Formula  Symmetry  Functional  Atomic volume [Å3/atom]
trigonal Zn2Pt2LaBa  P-3m1, No. 164  DFT-PBEsol  23.4